Calculated properties

| formula | space group | theory | volume [Å³/atom] |
|---|---|---|---|
| Cd$_{2}$PdPuO$_{6}$ | #12 | r²SCAN | 13.9 |
| CaLaAg$_{2}$ | #123 | r²SCAN | 26.4 |
| La$_{4}$P$_{3}$S | #65 | r²SCAN+rVV10 | 27.0 |
| Na$_{3}$Pa$_{2}$NpSe$_{6}$ | #12 | r²SCAN+rVV10 | 25.8 |